| Compound | Symmetry | Method | Hole mass (harmonic mean over directions) [m_e] |
|---|---|---|---|
| rock-salt BaO | No. 225 | PBE+SOC | 1.019 |